trigonal ZrNiBr6 in P-31m, No. 162 / r²SCAN+U+rVV10 / magnetic moment: 0.00 Bohr magnetons per atom
CuScSnTe3 in Cmcm / r²SCAN+rVV10 / Bader volume averaged over Cu sites: 15.1 Å3 / Bader volume averaged over Sc sites: 11.8 Å3 / Bader volume averaged over Sn sites: 24.6 Å3 / Bader volume averaged over Te sites: 35.2 Å3
triclinic MnLa6Br10 in P-1, No. 2 / r²SCAN+rVV10 / electron m* at 4° relative to the a axis: 9.5 m_0 / electron effective mass at 6° from the normal to the ac plane: 43 m_0
tetragonal Pd2NdAs2 in I4/mmm, No. 139 / r2SCAN / reflectance at a wavelength of 450 nm: 44 % / reflectance at a wavelength of 550 nm: 47 % / reflectance at a wavelength of 633 nm: 52 % / reflectance at a wavelength of 650 nm: 52 %
alpha-Sc / r2SCAN / dip position in the reflection spectrum: 740 nm / reflectance at the dip: 51 %
tetragonal ZnAuBa2 in P4/mmm, No. 123 / r2SCAN / average QTAIM charge of Ba: 1.14 e / average QTAIM charge of Au: -1.30 e / average QTAIM charge of Zn: -0.99 e
tetragonal Au2LaSr2 in P4/mbm, No. 127 / r2SCAN / Sr 4d projected DOS at the Fermi level (states/eV per Sr atom): 0.60 / La 5d projected DOS at the Fermi level (states/eV per La atom): 1.77 / La 4f projected DOS at the Fermi level (states/eV per La atom): 0.18 / Au 5d projected DOS at the Fermi level (states/eV per Au atom): 0.042
tetragonal Tl3AuLi4 in P4/mmm, No. 123 / r2SCAN / volume-normalised absorption cross-section of a small spherical particle in water over 400–700 nm: 10 μm²/μm³ / volume-normalised absorption cross-section of a small spherical particle in water over 700–1350 nm: 1.4 μm²/μm³
Sc8Te in P-62m / r2SCAN / ε′(633 nm): -0.43 / imaginary part of the relative permittivity at 633 nm: 22
trigonal VBaNaF6 in P312, No. 149 / HSE06 / maximum absolute site-projected moment within V spheres: 1.55 μB
monoclinic CF4 in C2/c, No. 15 / r²SCAN+rVV10 / energy spacing of the two uppermost valence bands: 0.00 eV
tetragonal GaRh5Ca2Si2 in P4/mbm, No. 127 / r2SCAN / volume per atom: 15.8 Å³/atom
monoclinic Au6Pd2V in C2/m, No. 12 / r2SCAN / V 3d projected DOS at the Fermi level (states/eV per V atom): 1.22 / Pd 4d projected DOS at the Fermi level (states/eV per Pd atom): 0.28 / Au 5d projected DOS at the Fermi level (states/eV per Au atom): 0.081
monoclinic Cd5MgCl12 in C2/m, No. 12 / HSE06 / calculated fundamental gap including spin–orbit effects: 5.14 eV
FeNb2O6 in P42/mnm / r²SCAN+U / electron effective mass in the ab plane: 2.7 m_0 / me* along c: 1.1 m_0
TiSbO3Cl in C2/m / r²SCAN+rVV10 / volume per atom: 15.5 Å³/atom